Calculated properties

## OsCsO4 (I41/a)
HSE06 hybrid DFT results
calculated smallest valence-to-conduction band separation at the same k-point: 1.97 eV

## Fe9LaGe4 (I4/mcm)
r2SCAN meta-GGA results
first-neighbor distance r(Fe–Fe): 2.47 Å
nearest-neighbour Fe–Ge distance: 2.49 Å
nearest-neighbour La–Ge distance: 3.37 Å

## SnFr2TeSe2 (C2/m)
r²SCAN+rVV10 results
mean Bader atomic volume of francium: 45.9 Å3
mean Bader atomic volume of tin: 23.0 Å3
mean Bader atomic volume of tellurium: 55.6 Å3
mean Bader atomic volume of selenium: 43.5 Å3

## Zn3MgCs2F12 (R-3m)
HSE06 hybrid DFT results
magnitude of the largest Zn magnetic moment within atomic spheres: 0.20 Bohr magnetons
magnitude of the largest F magnetic moment within atomic spheres: 0.14 Bohr magnetons

## Rh2IrS6 (C2/m), 193Ir Mössbauer spectrum
r2SCAN meta-GGA results
δ_IS (Ir, rel. to Ir metal): -0.44 mm/s

## HfNpCe2N6 (P21/c)
r²SCAN shifted to the HSE06 gap results
refractive index extrapolated to infinite wavelength: 3.28
high-frequency dielectric constant: 10.8
real refractive index (589 nm): 4.26
long-wavelength birefringence: 0.177
birefringence Δn at 589 nm: 0.291
photon energy at which the direct absorption coefficient reaches 1 μm⁻¹: 2.10 eV

## SbPoCl (P63mc)
r²SCAN+rVV10 results
distance to the convex hull: 0.0 meV atom⁻¹
cohesive energy: 2.70 eV/atom
ρ_calc: 6.38 g cm⁻³
ΔH_f (incl. SOC): -0.473 eV/atom

## MnLi6Se4 (P63mc)
r2SCAN meta-GGA results
n(Mn 3d) per atom summed over filled states: 5.4
band center ε_3d − E_VBM of occupied Mn states: -2.46 eV
n(Se 4p) per atom summed over filled states: 5.3
band center ε_4p − E_VBM of occupied Se states: -2.09 eV

## TlKGeSe2S (C2/m)
r²SCAN+rVV10 results
calculated E_g: 1.69 eV

## K4Si(P2S6)2 (C2/c)
r²SCAN+rVV10 results
EFG V_zz (Si): -1.36 ×10²¹ V/m²
EFG asymmetry (Si): 0.53

## Al2Au4CuMg (R-3m)
r2SCAN meta-GGA results
bare Drude plasma energy: 8.29 eV
lowest principal unscreened plasma frequency: 8.12 eV
lowest-energy plasmon: 14.93 eV
Q_LSP (−ε′/ε″) at 633 nm: 0.52
solar absorptance at zero transmittance: 23 %
luminous transmittance of a 10 nm thick film: 20 %

## Au2Y5Si2 (Cmce)
r2SCAN meta-GGA results
electronic density of states N(E_F) with SO coupling: 0.73 per eV per atom

## K3LiBe2H8 (P-3m1)
r2SCAN meta-GGA results
average volume per atom: 12.6 Å3/atom

## CaLa2InC (P4/mmm)
r2SCAN meta-GGA results
Re(ε) at 633 nm: 4.6
imaginary part of the dielectric function at 633 nm: 14

## CeCu2NpO2S2 (P4mm)
HSE06 hybrid DFT results
calculated smallest valence-to-conduction band separation at the same k-point: 2.22 eV

## Rh5ZnGa4 (P4/mmm)
r2SCAN meta-GGA results
D(E_F): 0.18 per eV per atom